beta-SiC, Fe at an interstitial site, neutral defect with 2 unpaired electrons, concentration 1 × 10²⁰ cm⁻³ / r2SCAN + T-matrix and Boltzmann transport (remark: this method missed its lab check; leaves out scattering by the defect's spin or reorientation; may not be converged in the phonon mesh) / suppression of the phonon thermal conductivity at 300 K 61 % / 1/κ_defective − 1/κ_pristine at 300 K 3.1 m K/kW
diamond (C), Te at a substitutional site, q = +2, n_def = 1 × 10²⁰ cm⁻³, no scattering by free carriers / HSE06 (partly with r2SCAN force constants) + T-matrix and Boltzmann transport (remark: the same calculation in r2SCAN missed its lab check on dopants that give free carriers; from a small supercell, whose images affect the defect strongly) / suppression of the phonon thermal conductivity at 300 K 81 % / 1/κ_defective − 1/κ_pristine at 300 K 1.6 m K/kW
zinc-blende InP (space group F4̄3m, no. 216), Co substituting for In, charge state -1, 3 unpaired electrons, free-carrier scattering neglected, defect concentration 1 × 10²⁰ cm⁻³ / r2SCAN + T-matrix and Boltzmann transport (remark: this method missed its lab check on dopants that give free carriers; the defect's scattering is probably a little low; leaves out scattering by the defect's spin or reorientation) / suppression of the phonon thermal conductivity at 300 K 44 % / 1/κ_defective − 1/κ_pristine at 300 K 12 m K/kW
wurtzite AlN, Sn substituting for Al, defect charge -1, conc. 1E20 cm-3, w/o free-carrier scattering, directional avg. / r2SCAN + T-matrix and Boltzmann transport (remark: this method missed its lab check on dopants that give free carriers; the defect's scattering is probably a little low) / suppression of the phonon thermal conductivity at 300 K 72 % / 1/κ_defective − 1/κ_pristine at 300 K 7.6 m K/kW